Calculated properties

| crystal | system | method | remark | A_iso(¹¹⁵In) [MHz] | ¹¹⁵In HFCC (smallest-magnitude principal component) [MHz] | middle eigenvalue of the In-115 hyperfine matrix (ordered by magnitude) [MHz] | ¹¹⁵In hyperfine interaction along the principal axis of strongest coupling [MHz] |
|---|---|---|---|---|---|---|---|
| melt-quenched amorphous InGaZnO4 (quench rate 270 K/ps) | In atom (neighbours O at 2.14, 2.15, 2.25 and 2.43 Å; nearest metal Zn at 2.86 Å; 3.22 Å from the defect) with the most spin in its sphere at an O vacancy holding one H (charge 0; as H on metal; the missing O was bonded to 2 In and 2 Zn; nearest metals Zn at 1.7 Å, Zn at 1.8 Å, Ga at 2.7 Å, In at 2.7 Å and Ga at 3.3 Å) | LAK on r2SCAN geometries | not checked against measurements; a learned potential made the glass; it may ionize in a larger cell; the isotropic part lacks core polarization; this form is never the stable one in HSE06 | 7036 | 6969 | 6984 | 7156 |